Calculations on zinc blende GaN with Sr on 16.7% of the cation sites and Sn on 16.7% of the cation sites (stress-free, one quasi-random Ga32Sr8Sn8N48 cell) with r2SCAN meta-GGA (remark: not checked against measurements) yield a lattice constant a of 4.741 Å.

With DFT (PBEsol), we obtain for AlN, layered hexagonal, buckling suppressed by constraint, cation-site dopants Li (12.5%) and Si (25%) (0 GPa, Al30Si12Li6N48 quasirandom supercell, single configuration) (remark: not checked against measurements) a lattice constant a of 3.298 Å and a lattice constant c of 4.058 Å.

Calculations on ZnO, layered hexagonal, buckling suppressed by constraint, cation-site dopants Na (25%) and Al (25%) (0 GPa, Zn24Na12Al12O48 quasirandom supercell, single configuration) with DFT (PBEsol) (remark: not checked against measurements) yield a lattice constant a of 3.497 Å and a lattice constant c of 4.300 Å.

With r2SCAN meta-GGA, we obtain for NaCl-type AlN with calcium substituting for 2.08% of the cations and oxygen for 2.08% of the anions (0 GPa, Al47CaN47O quasirandom supercell, single configuration) (remark: not checked against measurements) a lattice constant a of 4.058 Å.

Calculations on a perovskite BaZrO3 supercell of 8 formula units with 1 Zr replaced by In and another 1 by Nb (lowest-energy configuration found, zero stress, space group P-1, pseudocubic axes with a ≤ b ≤ c) with DFT (PBEsol) (remark: not checked against measurements; its symmetry isn't settled) yield a lattice constant a of 4.160 Å, a lattice constant b of 4.172 Å, a lattice constant c of 4.174 Å, a volume per formula unit of 72.43 Å³, a mean bond angle at the anions that join octahedra of 172.9 degrees and a largest deviation of a cell angle from 90° of 0.1 degrees.

Calculations on GaN, layered hexagonal, buckling suppressed by constraint, cation-site dopants Zn (37.5%) and Mo (12.5%) (0 GPa, Ga24Zn18Mo6N48 quasirandom supercell, single configuration) with DFT-LDA (remark: not checked against measurements; an electronic state is unsure) yield a lattice constant a of 3.307 Å and a lattice constant c of 4.706 Å.

Calculations on B3 (zinc blende) Al0.67Sc0.33N with 4.17% of the anion sites substituted by As (0 GPa, Al32Sc16N46As2 quasirandom supercell, single configuration) with DFT (PBEsol) (remark: not checked against measurements) yield a lattice constant a of 4.581 Å.

With r2SCAN+rVV10, we obtain for layered hexagonal (held flat) AlN with Y on 8.33% of the cation sites (clamped to the wurtzite phase's (0001) plane at +3% biaxial strain, one quasi-random Al44Y4N48 cell) (remark: not checked against measurements) a lattice constant a of 3.261 Å and a lattice constant c of 4.358 Å.

With r2SCAN+rVV10, we obtain for SrHfO3 (perovskite, 8 f.u.) with In-for-Hf substitution (×2) and O vacancy (×1) (lowest-energy configuration found, zero stress, space group Pm, pseudocubic axes with a ≤ b ≤ c) (remark: not checked against measurements) a lattice constant a of 4.077 Å, a lattice constant b of 4.082 Å, a lattice constant c of 4.090 Å, a volume per formula unit of 68.06 Å³, a mean bond angle at the anions that join octahedra of 156.6 degrees and a largest deviation of a cell angle from 90° of 0.3 degrees.

With DFT-LDA, we obtain for a cell of 16 MgO formula units in the NaCl structure with 4 Be substituting for Mg (single SQS, (111) film on NbN (in-plane lattice clamped), space group P1, a ≤ b ≤ c (pseudocubic)) (remark: not checked against measurements; the rock-salt cell is probably only metastable; the rock-salt cell is far from its ideal form; for one orientation of the dopants; the film keeps a shear from its dopants' order) a lattice constant a of 4.226 Å, a lattice constant b of 4.228 Å and a lattice constant c of 4.426 Å.

With r2SCAN+rVV10, we obtain for cubic rocksalt (B1) Al0.67Sc0.33N with zinc and titanium substituting 8.33% and 8.33% of the cations, respectively (0 GPa, Al24Sc16Ti4Zn4N48 quasirandom supercell, single configuration) (remark: not checked against measurements) a lattice constant a of 4.250 Å.

With DFT-LDA, we obtain for TiO2:Al (rutile, 2 Al_Ti + 1 V_O in 8 f.u.) (lowest-energy configuration found, (110) film strained 50% of the way to the MoO2 lattice, space group Cm, ideal rutile axes with a ≤ b) (remark: not checked against measurements; the film keeps a shear from its dopants' order) a lattice constant a of 4.595 Å, a lattice constant b of 4.595 Å and a lattice constant c of 2.843 Å.